HSE06 gives a Zn interstitial defect (Zn_i) in ordered In0.25Al0.75P (space group P-43m, No. 215) (ordered phase of the alloy) a nearest-neighbor Zn-P distance (charge state +2) of 2.36 Å, a nearest-neighbor Zn-P distance (charge state +1) of 2.38 Å and a nearest-neighbor Zn-Al distance (charge state 0) of 2.54 Å.